DFT results

Calculations on In<sub>2</sub>AlSi<sub>3</sub>C<sub>3</sub>N<sub>3</sub> [P31m] with HSE06 yield a volume per atom of 11.7 Å^3/atom.